First-principles data

LDA gives Pb4CdTeSe4 (I4/m) (remark: doubtful: the cell and its end members may not have kept one structure) an energy of mixing from Pb4CdTe5 and Pb4CdSe5 in the I4/m structure of 10.77 meV/atom.